{"formula": "unsupported (001) nanosheet comprising 6 cationic layers of orthorhombic Pca21-Hf0.5Zr0.5O2", "case": "polar axis c, Hf and Zr in alternate planes, with 1 × (O replaced by N on the positive face and H⁺ added on the negative face) per 26 Å² cell", "xc": "r2SCAN+rVV10", "remark": "not checked against measurements", "mean bond length of N bound to 4 cations (inside the film) [Å]": 2.11, "mean Bader charge of N bound to 4 cations (inside the film) [e]": -1.66}